DFT results

Q: What does PBE+D3(BJ) give for Zr2TiSnS8 in No. 10 (uniaxial strain ε = -0.75% along [100])?
A: The electronic DOS in a window of about ±0.4 eV centered on the Fermi energy is 0.125 states/eV per atom, the strain energy per atom is 0.487 meV atom⁻¹ and the uniaxial stress (+ tensile, − compressive) is -0.906 GPa.